Simulation summary

formula; space group; method; net spin moment [Bohr magnetons per atom]
orthorhombic Ca2AcPtGe2; Pnma, no. 62; r²SCAN; 0.00